Compound, System, Method, Remark, Result
bare W(110) surface, "WCl5 adsorbed on a full inhibitor layer of aniline (bound by aniline → C6H6N* + ½ H2; 2.7 per nm²), less one molecule per cell,, simulation cell cross-section 1.48 nm²", transition-state theory on rev-vdW-DF2//r2SCAN+rVV10, not checked against measurements; with estimated vibrations, Arrhenius activation energy of molecular desorption (400 °C) 4.49 eV; log10 of the rate constant of molecular desorption in s⁻¹ (250 °C) -25.7; log10 of the rate constant of molecular desorption in s⁻¹ (400 °C) -16.0; log10 of the rate constant of molecular desorption in s⁻¹ (550 °C) -9.9
"amorphous SiO2 with a methylated surface, used as a model of SiOCH, having 2.8 Si-CH3 and 1.4 OH per square nanometer", "tris(dimethylamino)silane adsorbed on a full inhibitor layer of (dimethylamino)trimethylsilane (bound by SiMe3(NMe2) + H* → SiC3H9* + C2H7N; 0.7 per nm²), simulation cell cross-section 1.45 nm²", transition-state theory on HSE06-D3(BJ)//r2SCAN+rVV10, not checked against measurements; one patch of a glass that a learned potential made; the slab may have a lower form; with estimated vibrations, Arrhenius activation energy of molecular desorption (250 °C) 0.73 eV; log10 of the rate constant of molecular desorption in s⁻¹ (150 °C) 9.6; log10 of the rate constant of molecular desorption in s⁻¹ (250 °C) 11.3; log10 of the rate constant of molecular desorption in s⁻¹ (350 °C) 12.4
amorphous HfO2 with 6.7 OH per nm², "tris(cyclopentadienyl)lanthanum adsorbed on a full inhibitor layer of (dimethylamino)trimethylsilane (bound by SiMe3(NMe2) + H* → SiC3H9* + C2H7N; 2.5 per nm²), less one molecule per cell,, 1.19 nm² cell", transition-state theory on rev-vdW-DF2//r2SCAN+rVV10, not checked against measurements; one patch of a glass that a learned potential made; with estimated vibrations, Arrhenius activation energy of molecular desorption (250 °C) 1.06 eV; log10 of the rate constant of molecular desorption in s⁻¹ (150 °C) 6.7; log10 of the rate constant of molecular desorption in s⁻¹ (250 °C) 9.2; log10 of the rate constant of molecular desorption in s⁻¹ (350 °C) 10.8